With DFT-r2SCAN, we obtain for Si substituting for Ti at the metastable form of the coincidence interface of C54 TiSi2(001) with N-terminated wurtzite AlN(000-1) (most stable site, one antisite atom per 0.79 nm², matched at 4:9 surface cells, rotated by 0.1°, AlN strained by 2.5% and 1.9%, with a the shortest axis and c the longest) (remark: an idealized interface, with no sites tried inside the AlN; the clean interface may be only metastable) a minimum Si-N separation at the Si antisite of 1.83 Å, a nearest-neighbor Si-Si separation around the Si antisite of 2.44 Å, a minimum Si-Ti separation at the Si antisite of 2.46 Å, an AIM charge of the Si antisite of 0.37 e and an atomic volume of the Si antisite from Voronoi tessellation of 15.2 Å^3.
Calculations on Si substituting for Mo at the tetragonal MoSi2(110)/N-terminated TiN(111) coincidence interface (lowest-energy site, 1 antisite per 0.71 nm², 4:9 surface-cell coincidence, twist 0.1°, TiN strain 0.9% and 0.6%) with DFT-r2SCAN (remark: an idealized interface, with no sites tried inside the TiN) yield a minimum Si-N separation at the Si antisite of 1.78 Å, a nearest-neighbor Si-Si separation around the Si antisite of 2.33 Å, an AIM charge of the Si antisite of 0.67 e, a Hirshfeld magnetic moment of the Si antisite of 0.00 μB and an atomic volume of the Si antisite from Voronoi tessellation of 13.9 Å^3.